Ga2MgSiN4 (I-42m) by r2SCAN => depth of the self-trapped hole's level 0.70 eV, hole self-trapping energy 0.11 eV